Q: What does harmonic transition-state theory on r²SCAN+rVV10//rev-vdW-DF2 give for the reaction Ru(MeCp)* + O* → Ru* + cyclo[C(CH3)(O)CHCHCHCH]* on Ru(0001) (remark: the same calculation in rev-vdW-DF2 missed its lab check on barriers; only an estimate, as no saddle converged)?
A: The lg(k_f/s⁻¹) at 200 °C, site-normalised, unit coverages is -6.7, the lg(k_f/s⁻¹) at 300 °C, site-normalised, unit coverages is -3.6, the lg(k_f/s⁻¹) at 400 °C, site-normalised, unit coverages is -1.5 and the base-10 logarithm of the per-site reverse rate constant in s⁻¹ at 300 °C and unit coverages is 11.2.